Computed values

We ran RPBE//rev-vdW-DF2 on CCHC(C)O* → CHC* + CCO* on Ru(10-11) and found that its barrier height from the adsorbed reactant to the transition state is 0.81 eV.

When Mo(OH)Cl4* → MoCl4* + OH* on Mo(110) is calculated with r2SCAN+rVV10//rev-vdW-DF2 (remark: the same calculation in rev-vdW-DF2 missed its lab check), the barrier height from the adsorbed reactant to the transition state is 0.30 eV.